First-principles data

Task: estimate the PW6B95-D3(BJ)//ωB97X-D3(BJ) result for the abstraction reaction Si(CH$_{3}$)$_{4}$ + H → Si(CH$_{2}$)(CH$_{3}$)$_{3}$ + H$_{2}$ in the gas phase (remark: the same calculation in ωB97M-V missed its lab check on activation energies).
Answer: enthalpic barrier at 298 K from infinitely separated reactants along the doublet reaction path 28.1 kJ mol⁻¹

Q: What does r²SCAN-D4//ωB97X-D3(BJ) give for the protolytic cleavage of a ligand from NbBr$_{5}$ by (CH$_{3}$)$_{3}$CNH$_{2}$ yielding Nb((CH$_{3}$)$_{3}$CNH)Br$_{4}$ and HBr in the gas phase (remark: the same calculation in ωB97M-V missed its lab check on activation energies)?
A: The enthalpy of activation at 298 K (singlet pathway, from separated reactants) is 31.8 kJ mol⁻¹.

Q: What does PBE0-D3(BJ)//ωB97X-D3(BJ) give for the gas-phase reaction Rh(CH$_{2}$CHCH$_{2}$)(CO)$_{2}$ + CH$_{3}$CH$_{2}$OH → Rh(CH$_{3}$CH$_{2}$O)(CO)$_{2}$ + CH$_{3}$CHCH$_{2}$ (remark: the same calculation in ωB97M-V missed its lab check on activation energies; the saddle lies below the separated products)?
A: The enthalpy of activation at 298 K (singlet pathway, from separated reactants) is 43.8 kJ mol⁻¹.

Task: estimate the PBE0-D3(BJ)//ωB97X-D3(BJ) result for the gas-phase protolysis Si(CH3)3(N(CH3)2) + CH3CH2OH → Si(CH3)3(OCH2CH3) + HN(CH3)2 (remark: the same calculation in ωB97M-V missed its lab check on activation energies).
Answer: enthalpy of activation at 298 K (singlet pathway, from separated reactants) 70.0 kJ mol⁻¹